DFT results

| compound | case | method | remark | vertical electron affinity (VEA) [eV] | EA_adiab [eV] |
|---|---|---|---|---|---|
| gaseous Co(NH2)(chd) | name: amido(1,3-cyclohexadiene)cobalt | r²SCAN-D4//ωB97X-D3(BJ) | not checked against measurements; a ground state's spin is unsure; this method's vertical and adiabatic electronic energies are in an impossible order, so at least one is poor | 0.34 | 0.35 |